First-principles data

Task: estimate the DFT-LDA result for anatase TiO₂:Zn,Ta (2 Zn and 4 Ta at Ti sites, 12-formula-unit cell) (lowest-energy configuration in the search, zero-stress geometry, symmetry P1̄, a ≤ b along the parent anatase axes) (remark: the same calculation in PBEsol on the r2SCAN+rVV10 structure missed its lab check).
Answer: high-frequency dielectric constant along a 5.93, ε_∞ (E ∥ b) 5.94 and high-frequency dielectric constant along c 5.41

Task: estimate the r²SCAN ΔSCF on r²SCAN+rVV10 geometries result for a surface Zr atom (bonded to 6 O, and to Cl of the adsorbate; 1.3 Å below the adsorbate-free surface's top heavy atom) beside reacted HCl (split into Cl (on Zr) and H (on O)) on bare monoclinic ZrO2(-111) (coverage 0.75 per nm²) (remark: its lab check passed, but had no case like this; other products may be lower; less sure for a transition metal in a compound).
Answer: zirconium 3d5/2 core-electron binding energy shift (ΔCEBE) from the same level in the substrate 0.07 eV, initial-state Zr 3d5/2 chemical shift referenced to the substrate signal 0.04 eV and final-state (screening) contribution to the Zr 3d5/2 binding energy shift from the substrate line 0.03 eV